DFT results

crystal	symmetry	case	method	remark	result
Cu2ScAlS4	I-4	-	r2SCAN	-	theoretical density 3.47 g/cc; cohesive energy 4.55 eV/atom
BaSrNi2O4	No. 12	transition: Néel	r²SCAN linear response, mean field	-	mean-field T_N from linear-response exchange constants 821 K
diuranium trioxide	No. 164	-	r2SCAN	-	theoretical density 11.50 g/cc; cohesive energy 7.05 eV/atom; density of states at the Fermi energy 0.037 per eV per atom
Ba2EuO3	No. 63	-	r²SCAN+rVV10	the magnetic order is undecided	maximum local moment m_max 6.61 μB; spontaneous magnetization 0.73 T; spin polarization ratio at the Fermi energy (absolute value) 92 %; FM stabilisation energy against the most favourable competing order 0.0 meV per magnetic atom
CoAsTe	P212121	-	r2SCAN	-	ΔHf -0.20 eV/atom
LuAgIn	No. 189	-	r2SCAN	-	K0 83 GPa
NaTiVO4	No. 4	-	r²SCAN+U	-	theoretical density 4.27 g/cc; energy above the convex hull of competing phases 28 meV/atom
Na3NiO4	No. 31	-	r²SCAN+U	-	ΔHf -1.05 eV/atom